Q: What does DFT-r2SCAN give for an O atom (bonded to 1 In and 2 Ga; 3.61 Å from the defect) at interstitial H (charge -1; as a hydroxyl; nearest metals In at 2.5 Å, Ga at 2.6 Å, Ga at 2.7 Å, In at 2.8 Å and Ga at 2.9 Å) in amorphous form of InGaZnO4 (remark: such values missed their lab check; a learned potential made the glass; metals trap two of the electrons, and in HSE06 such forms are almost never as stable as charge +1)?
A: The ¹⁷O C_Q is 5.56 MHz and the ηQ is 0.23.

Task: estimate the rev-vdW-DF2//r2SCAN+rVV10 result for the etch step (*Si)SiF3 + H2O(g) → *SiH + SiF3(OH)(g) (H2O breaking the last Si-Si back bond; once the site has reacted with 2 HF) on Si(100)-(2×1):H with one H on each dimer atom (1.18 nm² surface cell) (remark: r2SCAN+rVV10 missed its lab check on barriers).
Answer: barrier height measured from the adsorbed state 1.49 eV, relative energy of the transition state, with the separated reactants as zero 1.28 eV, ETS − E_products(ads) 2.64 eV and overall activation barrier including product desorption (maximum energy increase from any state to a subsequent one) 1.49 eV

Task: estimate the HSE06-D3(BJ)//r2SCAN+rVV10 result for the reaction O-GaEt2* + H2O → O-GaEt(OH)* + C2H6 (co-reactant's ligand exchange; following O-H* + GaEt3 → O-GaEt2* + C2H6; the grafted Ga is bonded to one O and one OH of the surface) on low-cristobalite SiO2(101) with 4.9 single silanol groups per square nanometre (1.63 nm² surface cell) (remark: not checked against measurements).
Answer: adsorption energy of the reactant before it reacts (negative values mean binding) -0.90 eV, reaction energy from separated reactants to separated products -0.67 eV, energy change from the separated reactants to the separated products, at the energetically preferred site found -1.10 eV, product-complex energy relative to the separated reactants (products adsorbed, not yet desorbed) -0.87 eV and desorption energy of the gaseous product 0.20 eV

Task: estimate the DFT-r2SCAN result for substitutional Ag on the Ti site (Ag_Ti) in rutile TiO2 [P4_2/mnm] (total magnetization (μB): 1 for q = -2, 0 for q = -3) (remark: depends on the cell's size; the host also self-traps holes; from an extrapolated curve; such barriers missed their lab check, and real ones can be far lower).
Answer: classical barrier for hole capture at charge state -3 (configuration-coordinate diagram) 0.14 eV

Task: estimate the LC-ωPBE-D3(BJ)/SMD//B3LYP-D4 result for the aqueous cleavage of the Si-Ge bond of SiH2(GeH3)-GeH3 (a cluster model of SiGe) by HF2⁻ (3 further explicit waters, etchant at 1 mol/L, associative path) (remark: this method missed its lab check; no saddle was found, so a constrained structure stands in for it).
Answer: free energy of the second transition state (Si–Ge bond breaking) relative to the isolated reactants at 25 °C 100.4 kJ mol⁻¹

Q: What does transition-state theory on HSE06-D3(BJ)//r2SCAN+rVV10 give for dimethylbis(methylcyclopentadienyl)hafnium adsorbed on a full inhibitor layer of bis(dimethylamino)dimethylsilane (bound by SiMe2(NMe2)2 + H* → SiC4H12N* + C2H7N; 1.7 per nm²) on a-HfO2 (6.7 OH/nm²) (1.19 nm² supercell) (remark: not checked against measurements; crowded by its periodic images; one patch of a glass that a learned potential made; with estimated vibrations)?
A: The Arrhenius activation energy of molecular desorption at 250 °C is 0.71 eV, the log10 of the molecular desorption rate constant in s⁻¹ at 150 °C is 9.9, the log10 of the molecular desorption rate constant in s⁻¹ at 250 °C is 11.6 and the log10 of the molecular desorption rate constant in s⁻¹ at 350 °C is 12.6.

Task: estimate the transition-state theory on rev-vdW-DF2//r2SCAN+rVV10 result for the reaction [C5H14NSi]* + InMe3 → Me* + [C5H14NSi]InMe2* (InMe3 = trimethylindium) at a full inhibitor layer of (dimethylamino)trimethylsilane (bound by SiMe3(NMe2) → SiC5H14N* + ½ H2; 2.0 per nm²) on clean (110) facet of Mo (surface cell area 1.54 nm², p = 10 Pa) (remark: not checked against measurements; from a constrained structure, not a true saddle; with estimated vibrations).
Answer: log10 of the rate constant from the adsorbed state in s⁻¹ at 250 °C 4.3

Task: estimate the DFT-PBEsol result for polar Pca2₁ ZrO2 containing Ca on 3.12% of cation sites together with compensating O-site vacancies on 1.56% of O sites (ε_biax = -2%, (001) film, one Zr31CaO63 SQS, monodomain, axes: 1 long, 3 along P (P = 0 in fluorite)) (remark: not checked against measurements; functionals disagree widely).
Answer: piezoelectric stress coefficient e33 -0.77 C/m²

Q: What does rev-vdW-DF2 give for CCO(ads) → C2(ads) + O(ads) on the Rh(211) surface (remark: not checked against measurements)?
A: The ΔE of reaction with adsorbates at infinite separation is 0.06 eV.

Task: estimate the rev-vdW-DF2 result for CH3NH adsorbed on Ru(0001).
Answer: nearest surface Ru distance from adsorbate N 2.12 Å, maximum C–H bond distance in the adsorbate 1.11 Å, intramolecular C–N bond length of the adsorbed species 1.47 Å and intramolecular N–H bond length of the adsorbed species 1.03 Å

Task: estimate the DFT-HSE06 result for an O vacancy with added 2 F near the interface of amorphous Al2O3 on β-Ga2O3(-201) (depth in a-Al2O3 = 1.1 Å, relative to interface 1) (remark: one site in one model; a lower structure may be missing; not checked against measurements).
Answer: passivation reaction energy (negative if exothermic) exchanging atoms with F2 molecules (Fermi level at mid-gap of β-Ga2O3) -6.60 eV and passivation reaction energy (negative if exothermic) from 2 HF, releasing H2 (Fermi level at mid-gap of β-Ga2O3) -0.79 eV

Task: estimate the harmonic transition-state theory on rev-vdW-DF2 result for the reaction SiFN(CH3)2* → N(CH3)2* + SiF* on Si-terminated C54-TiSi2(111) (remark: this method missed its lab check on barriers; a lower minimum than the products' lies just after the saddle).
Answer: log10 of the reverse rate constant in s⁻¹ at 300 °C, per site at unit coverages 9.8

Task: estimate the transition-state theory on optB88-vdW//r2SCAN+rVV10 result for the reaction MoO2Cl* + H2 → MoHO2* + HCl on TiN(111), with a full layer of O in the places of the next N, and H on one O in three, carrying the product of O-H* + MoO2Cl2 → O-MoO2Cl* + HCl (0.93 nm² cell, gas at 10 Pa) (remark: not checked against measurements; a structure isn't fully relaxed; includes a surface proton's move; with estimated vibrations).
Answer: Arrhenius activation energy for reaction from the adsorbed state (250 °C) 1.48 eV and log10 of the rate constant from the adsorbed state in s⁻¹ at 250 °C -2.4

Q: What does PBE0-D3(BJ) on r2SCAN+rVV10 geometries give for the reaction Al-O + NH3 → Al-NH2 + H-O of one molecule with one Al-O bond in amorphous Al2O3 network (mean value for 3 representative bonds) (remark: barely checked against measurements; a learned potential made the glass; probably about 0.2 eV too low, to judge by coupled cluster on molecules; the search is unsure in glasses with a metal; at some sites the attacked bond doesn't fully break; at some sites a higher saddle may lie on the way)?
A: The energy of the transition state with respect to the separated reactants (free molecule and glass) is 2.26 eV.

Q: What does DFT-r2SCAN give for O at the coincidence interface of Rh(111) with Si-terminated 3C-SiC(111) (one solute atom per 0.75 nm², matched at 4:3 surface cells, rotated by 30°, SiC strained by 0.7% and 0.7%) (remark: not checked against measurements; an idealized interface, with no sites tried inside the SiC; the conductor would break within itself first; includes a transfer of charge that parted faces wouldn't have)?
A: The free-surface segregation energy (interstitial, bulk Rh reference, solute on the SiC fracture face, negative = binding) is -4.80 eV.